Calculated properties

We ran r²SCAN with spin–orbit coupling on K3NbSe4 (Pnma) and found that its magnitude of the valence-band spin splitting is 0.00 meV, its coefficient α of the SOC-induced valence-band spin splitting is 0.00 eV Å, its magnitude of the conduction-band spin splitting is 0.00 meV and its conduction-band spin-splitting coefficient α is 0.00 eV Å.